First-principles data

r2SCAN predicts that the (112) surface of Co7Ni8Ga (I4/mmm) has a specific surface energy of 2.47 J/m2.
r2SCAN predicts that a (1 0 -1) slab of K1 P2 S6 Sb1 (#4) has a specific surface energy of 0.10 J/m2.
r2SCAN predicts that a (1 0 -1) slab of O4 Pb2 Si1 (#14) has a specific surface energy of 0.27 J/m2.
r2SCAN predicts that a (0 0 1) slab of Ge1 Li2 O8 V2 (#81) has a specific surface energy of 0.32 J/m2.
r2SCAN predicts that a (1 0 2) slab of Hg2 Mg1 (#129) has a specific surface energy of 0.47 J/m2.
r2SCAN predicts that a (0 1 0) slab of Al5 Si1 Zr2 (#11) has a specific surface energy of 1.63 J/m2.
r2SCAN predicts that a (20-21) slab of Ge1 N2 Ti3 (#194) has a specific surface energy of 1.68 J/m2.
r2SCAN gives a (1 0 -2) slab of Na1 P2 S6 Sb1 (#4) a specific surface energy of 0.15 J/m2.
r2SCAN+rVV10 gives the (001) surface of AgHg2InS4 (I-42m) a specific surface energy of 0.30 J/m2.
r2SCAN predicts that a (10-12) slab of Ca3 Ge1 Mg6 Si3 Sn1 (#173) has a specific surface energy of 0.92 J/m2.
r2SCAN gives a (11-26) slab of Ta6 Zn7 (#166) a specific surface energy of 2.39 J/m2.
r2SCAN gives a (0 0 1) slab of Mn5 S8 Sc2 (#139) a specific surface energy of 0.43 J/m2.